{"formula": "Hf2VPd2Ni2As4", "sg": "Pm", "xc": "PBEsol+DMFT", "largest local d moment surviving at long times in the paramagnet [Bohr magnetons]": 1.487, "highest instantaneous on-site magnetic moment of the d electrons [Bohr magnetons]": 2.333}